Computed values

formula  symmetry  system  theory  remark  calculated electronic band gap [eV]
tetragonal IrPb₂O₄  I4/mmm, No. 139  -  M06-SX  -  0.00
TiNbV2N4  P4/mmm  -2% biaxial strain in the (110) plane  MVS  -  0.00
tetragonal MoCrN₂  P4/mmm, No. 123  at p = 6 GPa  HSE06  doubtful  0.00
trigonal TaMoSeTe₃  P3m1, No. 156  -  PBEsol+DMFT  -  0.00
monoclinic ordered HgTe₀.₅S₀.₂₅Se₀.₂₅  Cm, No. 8  at the lattice parameters of Cd₄Te₂SSe  sX-LDA  -  0.00
Ni7Pd2  P-31m  -  PBEsol+SOC  -  0.00
tetragonal CuPt₆Fe  P4/mmm, No. 123  -  HSE06  -  0.00
hexagonal GaAu₂Mg  P6₃/mmc, No. 194  +1.5% (112̄0) biaxial strain, out-of-plane dimension fixed  WC  -  0.00